First-principles data

Task: estimate the r²SCAN result for the metal atom (of those within 4 Å) whose 1s level changes most at an O vacancy (charge +2) in amorphous phase of In-Ga-Zn-O with 1:3:6 cation stoichiometry (remark: such values missed their lab check, which had only other elements; a learned potential made the glass; most sites include a lasting rearrangement of the glass).
Answer: absolute value of C_Q(¹¹⁵In), averaged over 6 In-occupied sites 245 MHz, minimum magnitude of the ¹¹⁵In quadrupolar coupling constant C_Q over 6 In sites 125 MHz, ¹¹⁵In C_Q magnitude (max. of 6 In sites) 310 MHz and 1σ width of the distribution of indium-115 quadrupolar coupling (C_Q) magnitudes over 6 In sites 65 MHz

Q: What does r²SCAN give for the nearest metal to an H on metal at an O vacancy holding one H (charge -1; with two electrons trapped on metals) in amorphous phase of In-Ga-Zn-O with 4:1:1 cation stoichiometry (remark: such values missed their lab check, which had only other elements; a learned potential made the glass; most sites may ionize in a larger cell; some sites aren't minima in HSE06; some sites include a lasting rearrangement of the glass; most sites are probably less stable than at charge +1)?
A: The absolute value of C_Q(¹¹⁵In), averaged over 13 In-occupied sites is 271 MHz, the minimum magnitude of the ¹¹⁵In quadrupolar coupling constant C_Q over 13 In sites is 89 MHz, the ¹¹⁵In C_Q magnitude (max. of 13 In sites) is 456 MHz, the 1σ width of the distribution of indium-115 quadrupolar coupling (C_Q) magnitudes over 13 In sites is 116 MHz, the mean magnitude of the nuclear quadrupole coupling constant C_Q of ¹¹⁵In over the 4 sites bonded to 4 O and 1 H is 298 MHz and the mean magnitude of the nuclear quadrupole coupling constant C_Q of ¹¹⁵In over the 8 sites bonded to 5 O and 1 H is 243 MHz.